{"formula": "Mg-decorated (21-31) twin boundary in hcp Ru", "case": "solute concentration at the boundary of 1 atom/0.93 nm²", "xc": "RPBE", "remark": "the same calculation in r2SCAN missed its lab check", "min E_seg vs. substitutional solute in bulk Ru (E_seg < 0: segregation favored) [eV]": -0.82}